| crystal | symmetry | theory | remark | mixing energy relative to HfTe and HfSe in the P4/nmm structure [meV/atom] |
|---|---|---|---|---|
| Hf4TeSe3 | I4mm | DFT-r2SCAN | doubtful: it includes the strain energy of another functional's geometry | 4.252 |